LAK on r2SCAN geometries predicts that Sb-doped 3C-SiC (F-43m) with 3.12% of the Si sites substituted (1.5×10²¹ cm⁻³) (neutral dopants in a periodic supercell, undoped r2SCAN lattice parameters, without SOC) (remark: not checked against measurements) has a doped-to-undoped band velocity ratio at the Fermi surface, corrected for supercell band folding of 1, a fraction of spectral weight remaining in the unfolded band at the Fermi surface (FS) of 99 %, a Sb band character at E_F of 8.5 % and a replaced-atom character of the undoped band at the Fermi surface of 2.3 %. DD-PBE0 on HSE06 geometries gives a defect pair of an O vacancy and antisite N on the O sublattice in sinoite (disilicon dinitride oxide) (charge +2, spin 1/2, about Cs symmetry, nucleus: N with 2 Si at 1.68 Å, part of the defect and with the most spin) an isotropic part of the nitrogen-14 hyperfine tensor of 28.0 MHz, a ¹⁴N dipolar HFCC A_dip (A∥ = A_iso + 2A_dip) of 38.4 MHz, a ¹⁴N quadrupole coupling constant e²qQ/h of 5.60 MHz and a Voronoi atomic spin population ρ of 0.838 electrons.